formula & symmetry & functional & calculated lowest direct bandgap [eV] \\
\hline
Pb2HfTiO6 & P4mm & RPBE & 2.916 \\